Simulation summary

orthorhombic GaAl₆P₃As₄ (Imm2), neutral aluminum vacancy (V_Al) (site 1 of 6), vs. pure elements, 28 atoms/cell
functional: DFT-HSE06
remark: doubtful: it includes the strain energy of another functional's geometry
ΔEf: 4.8 eV

monoclinic LaSbO₄ (C2/c), bismuth atom occupying a lanthanum lattice site (Bi_La), substituted fraction x = 1/8
functional: DD-PBE0
theoretical largest energy gap near the Fermi level: 4.701 eV
theoretical gap between the highest occupied and lowest unoccupied levels: 4.701 eV

LaUAs2 (P4/mmm)
functional: DFT-PBEsol
lowest zone-center optical phonon frequency (negative if imaginary): 73.86 1/cm

orthorhombic Ta₆Mo₅Co (001) surface (Immm), film 6.7 angstroms in thickness
functional: DFT-PBEsol
density of states N(E) averaged over approximately EF ± 0.2 eV: 1.077 states/eV per atom
spin polarisation in the vicinity of the Fermi level: -1.13 %
max. atomic spin moment ms: 0.877 μ_B

MoPd3 (I4/mmm), neutral Mo vacancy, 36-atom cell, Mo-rich
functional: mBEEF
remark: doubtful: it includes the strain energy of another functional's geometry
ΔEf: 0.7 eV

Sc6Ru5Fe (Immm)
functional: DFT (LDA)
density of states N(E) averaged over approximately EF ± 0.4 eV: 0.949 states/eV per atom
spin polarisation in the vicinity of the Fermi level: -30.27 %
max. atomic spin moment ms: 1.750 μ_B

cubic Fe₁₃Sn₃ (Pm3̄m)
functional: SCAN+rVV10
density of states N(E) averaged over approximately EF ± 0.4 eV: 0.597 states/eV per atom
spin polarisation in the vicinity of the Fermi level: -42.40 %
max. atomic spin moment ms: 2.860 μ_B

hexagonal Zr₃AlN₂ (P6₃/mmc)
functional: r2SCAN+SOC
density of states N(E) averaged over approximately EF ± 0.4 eV: 0.412 states/eV per atom

double perovskite Sr₂IrCuO₆ (100) surface, film 10.6 angstroms in thickness
functional: DFT-PBEsol
remark: not the ground state
E_vac − EF: 4.9 eV

hexagonal NaAgF₂ (P6₃/mmc)
functional: DFT-r2SCAN
energy at which optical absorption first reaches 10 per micrometre: 4.612 eV
spectral reflectance at 589 nm: 6.184 %
refractive index n (λ = 589 nm): 1.662
extinction coefficient k at 589 nm: 0.001
refractive index n (λ = 193 nm): 1.677
extinction coefficient k at 193 nm: 0.564

monoclinic ordered Zr₀.₇₅Ti₀.₂₅O₂ (Pm)
functional: DFT-HSE06
energy at which optical absorption first reaches 10 per micrometre: 5.133 eV
spectral reflectance at 589 nm: 11.35 %
refractive index n (λ = 589 nm): 2.016
extinction coefficient k at 589 nm: 0.000
refractive index n (λ = 193 nm): 2.458
extinction coefficient k at 193 nm: 0.592

monoclinic Sr₂InSn (P2₁/m)
functional: r2SCAN+SOC
remark: doubtful: it includes the strain energy of another functional's geometry
formation energy from the elements: -0.7 eV atom⁻¹